We ran r2SCAN meta-GGA on the (010) surface of Ag2MnCr2S6 [C2/m] (10.2 Å film) and found that its electron affinity (EA) is 4.88 eV.

When the Br_S defect in P1 Pt1 S1 [P2_13] (substitution level 1/16) is calculated with r2SCAN+SOC, the density of states within about 0.4 eV of the Fermi energy is 0.440 states/eV per atom.